First-principles data

We ran r2SCAN meta-GGA on an O atom (bonded to 2 In and 2 Zn; 3.95 Å from the defect) at interstitial H (charge -1; as a hydroxyl; nearest metals Zn at 2.4 Å, Zn at 2.5 Å, Zn at 2.6 Å, In at 3.3 Å and Ga at 3.4 Å) in low-density amorphous structure of InGaZnO4 at 5.53 grams per cubic centimetre (remark: not checked against measurements; a learned potential made the glass; it may ionize in a larger cell; metals trap two of the electrons, and in HSE06 such forms are almost never as stable as charge +1; includes a lasting rearrangement of the glass; without the cell's charged background, about 0.2 eV higher per unit of positive charge; with the core hole its sign may differ) and found that its initial-state O 1s core-level shift (CLS) from the mean O binding energy in the defect-free film is 0.12 eV and its ΔE_B(O 1s, initial state) with respect to the same site in the defect-free cell is -0.07 eV.